First-principles data

Crystal, Symmetry, Theory, Theoretical electronic band gap [eV], observed
Co3NiPt5, I4mm, DFT (r2SCAN), 0.00, -
SbSiSe4, C2/c, r2SCAN+rVV10, 1.94, -
Co2FeTc, Cmcm, DFT (PBEsol), 0.00, -
NaSbN2, Pna21, DFT (r2SCAN), 1.83, -
Fr4SnTe4, I-42m, r2SCAN+rVV10, 1.75, -
Cr4K4SeTe7, R3m, hybrid DFT (HSE06), 0.44, -
Al2C3N6, R-3c, hybrid DFT (HSE06), 4.19, -
BiCrO3, C2/c, r2SCAN+U, 2.01, band gap = 2.7 eV (approximate value)
AlNiSb, F-43m, hybrid DFT (HSE06), 0.00, -
CoFeGe2, C2/m, DFT (r2SCAN), 0.00, -
CuGaMgMnO4, I-4, HSEsol, 1.17, -
MgCO3·5H2O, P-1, hybrid DFT (HSE06), 6.62, -
Cu2NiO5Zn, Pna21, r2SCAN+U, 0.83, -
Ge3O8Si, Cmmm, HSEsol, 4.74, -
Al2CdGeP4, I-4, hybrid DFT (HSE06), 1.77, -
Cr4CuOS7V, R3m, hybrid DFT (HSE06), 1.26, -